CMo2Si (#166) by PBE => DOS within ~0.2 eV of EF 0.755 states/eV per atom, average vF 3.949 10⁵ m/s
ordered ZrIn1.5Al1.5 (#115), under uniaxial strain of -1.5% in the [001] direction by PBE => DOS within ~0.2 eV of EF 0.513 states/eV per atom, strain-induced change in total energy 1.152 meV atom⁻¹, uniaxial stress (tension positive) -1.152 GPa
Au (Fm-3m) by PBEsol => DOS within ~0.2 eV of EF 0.296 states/eV per atom, average vF 13.08 10⁵ m/s
MoReS3Se, 2D form, -1% equibiaxial in-plane strain by PBE => DOS within ~0.2 eV of EF 0.513 states/eV per atom, strain-induced change in total energy 1.956 meV atom⁻¹, mean in-plane 2D stress (positive = tensile) -1.082 N/m